Calculations on HfS2 (P-3m1) with Br on 1.04% of the S sites (3.1×10²⁰ cm⁻³) (bulk layered crystal, periodic array of neutral dopants, at the undoped r2SCAN+rVV10 lattice, no spin-orbit coupling) with LAK on r²SCAN+rVV10 geometries (remark: the same calculation in HSE06 missed its lab check) yield an optical effective mass of the electrons of 0.720 m_e and a unscreened plasma energy of 0.771 eV.
Calculations on GaSb (F-43m) with S on 6.25% of the Sb sites (1.1×10²¹ cm⁻³) (periodic array of neutral dopants, at the undoped r2SCAN+rVV10 lattice, no spin-orbit coupling) with DFT-r2SCAN (remark: the same calculation in HSE06 missed its lab check; the mass is rough, as the band is strongly mixed; the sampled k-points may miss some valleys) yield an optical effective mass of the electrons of 0.230 m_e and a unscreened plasma energy of 2.57 eV.
Calculations on wz-CdSe (P6_3mc) with Ga substituting on 6.25% of the Cd sites, 1.1×10²¹ cm⁻³ (periodic doping, neutral charge state, lattice vectors held at pristine r2SCAN+rVV10 values, SOC off) with HSE06 on r²SCAN geometries (remark: this method missed its lab check; the mass is rough, as the band is strongly mixed) yield an optical effective mass of the electrons of 0.433 m_e and a unscreened plasma energy of 1.87 eV.